Fe3Co3Ni2 (space group Fmmm, No. 69)
functional: hybrid DFT (HSE06)
remark: doubtful: it includes the strain energy of another functional's geometry
energy of formation: -0.10 eV per atom